CrTi$_{5}$HfN$_{7}$ in R3m was studied in PBEsol+DMFT, where its largest lasting moment of a d shell in the paramagnet equals 1.808 μB and its largest instantaneous moment of a d shell equals 2.373 μB.

ZrTiC$_{2}$ in P$\bar{3}$m1 was studied in PBEsol+DMFT, where its largest lasting moment of a d shell in the paramagnet equals 0.062 μB, its largest instantaneous moment of a d shell equals 1.479 μB and its mass enhancement of the quasiparticles equals 1.023.

Within PBEsol+DMFT, FeCo$_{4}$Pd in P3m1 is found to have a largest lasting moment of a d shell in the paramagnet of 2.053 μB and a largest instantaneous moment of a d shell of 2.511 μB.

ZrMoNi2Ge4 in P4mm was studied in PBEsol+DMFT, where its largest lasting moment of a d shell in the paramagnet equals 0.137 μB, its largest instantaneous moment of a d shell equals 1.756 μB and its mass enhancement of the quasiparticles equals 1.270.

TiCo in Pm$\bar{3}$m (+2% biaxial strain in the (110) plane, other dimensions held) was studied in PBEsol+DMFT, where its largest lasting moment of a d shell in the paramagnet equals 0.461 μB, its largest instantaneous moment of a d shell equals 1.625 μB and its mass enhancement of the quasiparticles equals 1.660.

PtCo$_{4}$Al$_{5}$ in P4/m was studied in PBEsol+DMFT, where its largest lasting moment of a d shell in the paramagnet equals 0.291 μB, its largest instantaneous moment of a d shell equals 1.332 μB and its mass enhancement of the quasiparticles equals 1.579.

C$_{2}$CuN$_{2}$Se$_{2}$ in C2/m (at 0.5 GPa) was studied in PBEsol+DMFT, where its largest lasting moment of a d shell in the paramagnet equals 0.048 μB, its largest instantaneous moment of a d shell equals 0.419 μB and its mass enhancement of the quasiparticles equals 1.019.

Pt$_{3}$PdNi$_{4}$ in Pmm2 was studied in PBEsol+DMFT, where its largest lasting moment of a d shell in the paramagnet equals 0.401 μB, its largest instantaneous moment of a d shell equals 1.060 μB and its mass enhancement of the quasiparticles equals 1.893.